Simulation summary

## C10H12O14Y2 (P-1)
r²SCAN+rVV10 results
Y 4d orbital occupancy per atom: 1.1
Y 4d-band center vs. VBM (occupied states): -3.78 eV
H 1s orbital occupancy per atom: 0.6
H 1s-band center vs. VBM (occupied states): -4.98 eV
C 2p orbital occupancy per atom: 2.3
C 2p-band center vs. VBM (occupied states): -4.90 eV

## PmNpO4 (P4/mbm)
HSE results
remark: 4f levels left out
calculated VBM–CBM gap: 2.81 eV

## InAlCrF6 (C2)
r²SCAN+U results
θ_CW: 0.66 K

## Ga2Ti2Zr (P4/mbm)
r²SCAN results
DOS at E_F: 0.78 per eV per atom

## C4H5ErN2O7S (P2_1/c)
r²SCAN+rVV10 results
m*_h,b: 1.1 m_0
c-axis hole effective mass: 2.4 m_0

## MnBi3S6 (P2_1/m)
r²SCAN results
pressure coefficient of the band gap dE_g/dP: 12.1 meV/GPa
calculated dE_g/d ln V: -0.36 eV
calculated derivative of the smallest direct gap with respect to ln V: -0.41 eV
normalized volume derivative of the magnetic moment, (V/M)(dM/dV): 0.14
bulk modulus of elasticity: 29.5 GPa

## BiAgCaS3 (P2_1/m)
r²SCAN results
Ag 4d orbital occupancy per atom: 9.8
Ag 4d-band center vs. VBM (occupied states): -3.80 eV
Bi 6s orbital occupancy per atom: 2.0
Bi 6s-band center vs. VBM (occupied states): -10.40 eV
Bi 6p orbital occupancy per atom: 2.2
S 3p orbital occupancy per atom: 5.0

## CsKH4 (P1)
r²SCAN shifted to the HSE06 gap results
principal refractive index at 589 nm (38° from b): 1.63
refractive index at 589 nm in a direction 38° from the a axis: 1.65
n(589 nm) at 55° from c: 1.70

## Al3InSr4 (Pmm2)
r²SCAN results
ρ × λ (worst axis): 68.0 ×10⁻¹⁶ Ω m²

## C8H10BrNO (P-1)
r²SCAN+rVV10 results
C 2p orbital occupancy per atom: 2.8
C 2p-band center vs. VBM (occupied states): -4.63 eV
H 1s orbital occupancy per atom: 0.6
H 1s-band center vs. VBM (occupied states): -5.72 eV
O 2p orbital occupancy per atom: 4.6
O 2p-band center vs. VBM (occupied states): -3.38 eV

## In2PtRh3La2 (P3m1)
r²SCAN results
dip position in the reflection spectrum: 570 nm
reflectance R(λ_dip): 53 %

## Zn4Cr (I4/m)
r²SCAN results
Cr 3d projected DOS at the Fermi level (states/eV per Cr atom): 0.43
Zn 3d projected DOS at the Fermi level (states/eV per Zn atom): 0.006

## La2Ca4As3O2 (I4/mmm)
r²SCAN results
Ca–O nearest-neighbor distance: 2.33 angstrom
La–O nearest-neighbor distance: 2.38 angstrom
Ca–As nearest-neighbor distance: 2.99 angstrom
La–As nearest-neighbor distance: 3.19 angstrom

## Y2NiCoO6 (P21/c)
r²SCAN+U results
pressure coefficient of the band gap dE_g/dP: 6.9 meV/GPa
calculated dE_g/d ln V: -1.32 eV
calculated derivative of the smallest direct gap with respect to ln V: -1.59 eV
normalized volume derivative of the magnetic moment, (V/M)(dM/dV): 0.70
bulk modulus of elasticity: 192 GPa

## Mo3TlCs2F12 (C2/m)
r²SCAN+U results
volume per atom: 19.3 A^3/atom

## LiHfF5 (C2/c)
r²SCAN results
energy separation ΔE to the next valence band: 0.00 eV

## Ni4HfAs2 (P4_2/mnm)
r²SCAN results
net magnetization: 0.00 μ_B/atom

## NpFeBr6 (P-31m)
r²SCAN+U+rVV10 results
largest magnetic moment from the spin density integrated over an atomic sphere: 3.66 Bohr magnetons

## Hg5TeSe4 (P3m1)
r²SCAN+rVV10 results
bulk elastic modulus: 50 GPa

## Pt2NiCo (Cmmm)
r²SCAN results
net magnetization: 0.95 μ_B/atom

## TiK2Br2Cl4 (I4/mmm)
r²SCAN + spin-orbit coupling results
SOC-induced valence-band spin splitting: 0.00 meV
valence-band spin-splitting coefficient α: 0.00 eV Å
energy separation of the spin-split conduction bands: 0.00 meV
CB spin-splitting coefficient α: 0.00 eV Å

## CoRu3Al4 (I4/mmm)
r²SCAN results
volume per atom: 12.9 A^3/atom

## CuPdO3 (Cmmm)
r²SCAN+U results
largest magnetic moment from the spin density integrated over an atomic sphere: 0.70 Bohr magnetons

## KCN7 (P21/c)
r²SCAN results
m*_DOS (electrons): 7.3 m_0
CB effective density of states at room temperature: 4.9e+20 cm⁻³
CB1–CB2 separation: 0.00 eV
hole DOS mass m_dh: 29 m_0
300 K effective density of valence-band states N_V: 4e+21 cm⁻³
energy separation ΔE to the next valence band: 0.00 eV